[DFT-PBEsol] β-Si3N4(0001) with 6.0 NH2 and 6.0 NH per nm², band of the Si-N stretch of NH2 bonded to Si (mixed with the motion of the slab's own bonds; 3 modes per cell) at the reacting site after the step N-H* + MoF6 → N-MoF5* + HF, 1.5 nm² cell (remark: not checked against measurements; the product may have lower forms; rough, from few k-points): total in-plane IR intensity per cell (both components added) = 360 km/mol
[scalar-relativistic r2SCAN] single gas-phase pair of neutral Co and Zn atoms, lowest electronic state found, head-on collision, by centre-of-mass energy (remark: not checked against measurements; r2SCAN's free Co atom has a configuration that isn't the lowest in CCSD(T)): distance of closest approach r_0 at E = 1 eV = 1.821 Å, distance of closest approach r_0 at E = 3 eV = 1.681 Å, distance of closest approach r_0 at E = 10 eV = 1.464 Å, distance of closest approach r_0 at E = 30 eV = 1.229 Å, distance of closest approach r_0 at E = 100 eV = 0.974 Å
[DD-r2SCAN] B4 ZnO, Sb replacing Zn, in its lowest form at each charge (remark: not checked against measurements): V_rel (q = +3, E_F = VBM) = 18.8 Å³, relaxation volume (charge state +3, electron reservoir at the CBM) = 26.3 Å³, linear strain dependence of the formation energy under in-plane biaxial tension on (001), defect charge +3, Fermi level pinned at the valence band edge = -294 meV/%, strain derivative of the defect formation energy under uniaxial tension along [100], charge state +3, Fermi level at the VBM = -81 meV/%
[rev-vdW-DF2//r2SCAN+rVV10] methylated amorphous SiO2 (a model of SiOCH), with 2.8 Si-CH3 and 1.4 OH per nm², reaction O-[C3H9Si]* + Ru(dmpd)2 → O-Ru(dmpd)* + [C3H9Si]dmpd (Ru(dmpd)2 = bis(2,4-dimethylpentadienyl)ruthenium) at a full inhibitor layer of (dimethylamino)trimethylsilane (bound by SiMe3(NMe2) + H* → SiC3H9* + C2H7N; 0.7 per nm²), 1.45 nm² cell (remark: not checked against measurements; from a constrained structure, not a true saddle; one patch of a glass that a learned potential made; the slab may have a lower form): apparent barrier (transition state vs. separated reactants) = 2.34 eV, activation barrier from the adsorbed state = 2.96 eV